Computed values

When oxygen interstitial in a-Ga$_2$O$_3$ (at a site where it rests at charge 0 as a peroxide ion, with O bonded to Ga at 1.95 Å, Ga at 2.10 Å, and O bonded to Ga at 1.93 Å, Ga at 2.01 Å, Fermi level at the conduction band minimum, against ½O2) is calculated with r²SCAN (remark: a learned potential made the glass; not checked against measurements, and a related check on crystals missed; one site in one model), the E$_{form}$, charge state 0 is 0.70 eV and the E$_{form}$, charge state -2 is -2.04 eV.

We ran r2SCAN with semicore states on an O atom (bonded to 3 In and 1 Zn at 2.06 to 2.36 Å) in amorphous In-Zn oxide (In:Zn = 1:1) (defect-free, quenched sample 2) (remark: such values missed their lab check; a learned potential made the glass) and found that its ¹⁷O quadrupole coupling constant (C_Q) is 1.79 MHz.

We ran r²SCAN on N$_{\mathrm{i}}$ migration in nickel monoaluminide [Pm$\bar{3}$m, no. 221] (at the highest saddle for diffusion in three dimensions, N next to 2 Al and 2 Ni) and found that its lower vibrational energy ħω of N perpendicular to the migration path (host atoms fixed) is 72 meV and its energy ħω of the higher of the two N modes transverse to the diffusion path (frozen lattice) is 91 meV.

We ran optB88-vdW//rev-vdW-DF2 on the fragmentation of adsorbed C$_2$H$_5$ into CH$_3$ and CH$_2$ adspecies on Si-terminated TiSi$_2$(111), Strukturbericht C54 (remark: not checked against measurements) and found that its Δ$_r$E for separately adsorbed species is 0.32 eV.

We ran r²SCAN on indium phosphide [F$\bar{4}$3m, no. 216] (in compression along [111], other stresses relaxed) and found that its compressive Cauchy stress at a compressive strain of 0.8% is 0.89 GPa, its compressive Cauchy stress at a compressive strain of 2% is 2.24 GPa, its compressive Cauchy stress at a compressive strain of 4% is 4.49 GPa, its compressive Cauchy stress at a compressive strain of 6% is 6.62 GPa, its compressive Cauchy stress at a compressive strain of 8% is 8.72 GPa and its compressive Cauchy stress at a compressive strain of 10% is 10.7 GPa.

We ran ωB97M-V//ωB97X-D3(BJ) on the gas-phase dissociation CF3CH=CF2⁺ → CF3CCF2⁺ (rearranged) + H (parent molecule: 1,1,3,3,3-pentafluoropropene) (remark: not checked against measurements) and found that its dissociation energy at 0 K is 2.13 eV.

We ran rev-vdW-DF2 on the reaction Al(EtCp)I2* → AlI2* + (EtCp)* on Al/Co-terminated CoAl(110) (remark: this method missed its lab check; the program warned about an electronic state; the barrier may be far too high, as the path may not begin at the reactant's lowest pose) and found that its TS energy vs. gas-phase reactant is -2.78 eV.

When the gas-phase reaction CH3CH(CH3)NC(CH3)NC(CH3)CH3 → CH3C(CH3)NC(CH3)NH + CH3CHCH2 is calculated with PBE0-D3(BJ), the absolute value of the TS imaginary frequency is 980 cm⁻¹, the length of the breaking C-H bond in the transition state is 1.761 Å, the length of the breaking C-N bond in the transition state is 1.522 Å and the N-H bond length in the transition state (forming bond) is 1.126 Å.

We ran DD-r2SCAN on a Ga dopant on a Hf site in HZO [Pc, no. 7] (net spin 0 μB at charge -1 and 1 μB at charge -2) (remark: one charge is never the lowest (negative U); the host also self-traps holes; such values missed their lab check) and found that its emission bandwidth at 0 K for hole capture by a center of charge -2 is 0.52 eV.

When the reaction Si-H* + SiHCl3 → Si-Cl* + SiH2Cl2 (ligand's swap with surface hydrogen) on hydrogen-passivated Si(100)-2×1 surface with one H bonded to each dimer Si atom (1.18 nm² cell) is calculated with r2SCAN+rVV10 (remark: so low a frequency is only rough), the lower bound on the magnitude of the TS imaginary frequency is 176 cm⁻¹.

We ran harmonic transition-state theory on RPBE//rev-vdW-DF2 on SiHCl$_2$(a) → SiHCl(a) + Cl(a) on the W(110) facet (remark: the saddle is mainly another motion than the bond's breaking) and found that its log₁₀ of the forward rate constant k$_f$ (s⁻¹) at 200 °C is 12.1, its log₁₀ of the forward rate constant k$_f$ (s⁻¹) at 300 °C is 12.1, its log₁₀ of the forward rate constant k$_f$ (s⁻¹) at 400 °C is 12.2 and its log10 of the reverse reaction rate per site in s⁻¹ at unit coverages and 300 °C is 3.7.

We ran r2SCAN+rVV10 on an unsupported w-ZnO(0001) film (P6_3mc, 6 cation layers) (2×2 cell, with 2 × (F⁻ added on the positive face and H⁺ added on the negative face) per 36 Å² cell) (remark: not checked against measurements; rough, as the bare film leaves this phase) and found that its reaction energy relative to the bare film per pair of charges added to the surfaces, with uptake of HF (negative if favorable) is -3.148 eV.